Calculated properties

crystal  space group  case  method  remark  result
CdZn4S3Se2  Cm, monoclinic  -  LDA  -  lattice parameter a 6.725 Å; length of lattice vector b 3.884 Å; lattice parameter c 16.16 Å
Ni3Cd2Sn2  C2/m, monoclinic  (001) surface plane, 4.9 Å thin film  PBE  -  work function Φ 4.31 eV
YFe2Si2  I4/mmm, tetragonal  (100) surface plane, 3.9 Å thin film  PBE  doubtful  work function Φ 4.29 eV
Cu2InGaO4  P-3m1  (10-10) surface, 5.4 Å film  PBEsol  -  avg. NN distance r_NN 1.876 Å; slab thickness between the outermost nuclei 4.824 Å; shortest interatomic contact 1.824 Å